DFT results

SiCl2 adsorbed on Si0.5Ge0.5(100)-(2×1), with one H on each dimer atom (coverage 0.82 per nm², intact) was studied in r2SCAN+rVV10 (remark: one random arrangement of the alloy; at best metastable, as a reacted form is lower in r2SCAN+rVV10), where its minimum Si-H distance between adsorbate Si and surface H equals 1.76 Å and its largest change in Si-Cl bond length on adsorption equals 0.048 Å.